rev-vdW-DF2 run on MoH2Cp adsorbed on Si-terminated Mo5Si3(110) finished: Mo-C bond length of the adsorbed species = 2.33 Å